{"formula": "α-cristobalite SiO2(101) surface with 4.9 single silanol groups per nm²", "case": "band of the rock of CH3 bonded to O (4 modes per cell) at the reacting site after the step O-Hf(OMe)3* + H2S → O-Hf(OMe)2(SH)* + MeOH (earlier: Hf(OMe)4 monomer binds at O-H and loses OMe as MeOH), A_cell = 1.6 nm²", "xc": "r2SCAN+rVV10", "remark": "such values missed their lab check in r2SCAN+rVV10; the product may have lower forms", "intensity-weighted ⟨ν̃_harm⟩ [cm^-1]": 1180, "harmonic freq. (deuterated, H → D) [cm^-1]": 912}
{"formula": "hydroxylated monoclinic HfO2(-111), with 2.3 terminal OH and 2.3 bridging OH per nm²", "case": "band of the O-H stretch of hydrogen-bonded OH bonded to two Hf (the highest in wavenumber of 3 such; one mode per cell) at the reacting site after the step O-H* + TaCl5 → O-TaCl4* + HCl, 1.3 nm² cell", "xc": "GGA-PBEsol", "remark": "such values missed their lab check in r2SCAN+rVV10; the product may have lower forms", "harmonic vibrational frequency [cm^-1]": 3175}
{"formula": "silicon (100)-(2×1) surface with one OH group and one hydrogen atom per dimer and the groups lined up on one side of the row", "case": "band of the symmetric Hf-Cl stretch of Cl bonded to Hf (mixed with the motion of the slab's own bonds; one mode per cell) at the reacting site after the step O-H* + O-HfCl3* → (O)2HfCl2* + HCl (earlier: HfCl4 binds at O-H and loses Cl as HCl), A_cell = 1.2 nm²", "xc": "r2SCAN+rVV10", "remark": "the product may have lower forms; less sure, as it couples to atoms that were held", "harmonic vibrational frequency [cm^-1]": 374, "harmonic freq. (deuterated, H → D) [cm^-1]": 374}
{"formula": "β-Si3N4(0001) covered with NH2 (6.0 nm⁻²) and NH (6.0 nm⁻²)", "case": "band of the rock of NH2 bonded to Si (mixed with the motion of the slab's own bonds; 7 modes per cell) at the reacting site before the step N-H* + MoF6 → N-MoF5* + HF, A_cell = 1.5 nm²", "xc": "rev-vdW-DF2", "remark": "such values missed their lab check in r2SCAN+rVV10; other bonds also changed, which the equation doesn't show", "intensity-weighted ⟨ν̃_harm⟩ [cm^-1]": 864}